DFT results

Calculations on MnZn (110) (space group Pm-3m, #221) (4.2-Å-thick slab) with LDA (remark: doubtful: it includes the strain energy of another functional's geometry) yield a surface formation energy of 2.07 J/m².
Calculations on the (110) surface of TiRuNiGa (space group P4mm) (4.3 Å film) with PW91 (remark: doubtful: it includes the strain energy of another functional's geometry) yield a surface formation energy of 1.64 J/m².
Calculations on GaAl2N3 (010) (space group Imm2, #44) (14.1-Å-thick slab) with PBEsol yield a surface formation energy of 2.43 J/m².
Calculations on PtNiGeSi (100) (space group Pmn21, #31) (7.1-Å-thick slab) with PBEsol yield a surface formation energy of 1.70 J/m².
With PET-OMat-S (machine-learned potential), we obtain for NaTl-type LiZn (111) (14.0-Å-thick slab) a surface formation energy of 1.21 J/m².
Calculations on MgAgAs-type LuAuSn (110) (4.7-Å-thick slab) with PBE yield a surface formation energy of 1.06 J/m².
Calculations on Ir2SbAsS2 (001) (space group P21, #4) (11.8-Å-thick slab) with PBEsol yield a surface formation energy of 1.40 J/m².
Calculations on the (001) surface of SrSi2 (space group P4332) (6.5 Å film) with PET-OMAD-S+D3(BJ) (machine-learned potential) yield a surface formation energy of 1.16 J/m².
Calculations on hcp ruthenium metal (0001) (space group P63/mmc, #194) (17.2-Å-thick slab) with PBEsol+SOC (remark: doubtful: it includes the strain energy of another functional's geometry) yield a surface formation energy of 3.03 J/m².
With r2SCAN, we obtain for MnP-type platinum monogermanide (001) (9.1-Å-thick slab) a surface formation energy of 1.22 J/m².
With PBE, we obtain for ordered Ga0.25Al0.75P0.25As0.75 (11-20) (space group R3m, #160) (4.0-Å-thick slab) a surface formation energy of 0.56 J/m².
With r2SCAN, we obtain for yttrium orthoaluminate (11-20) (space group R-3c, #167) (7.9-Å-thick slab) a surface formation energy of 1.52 J/m².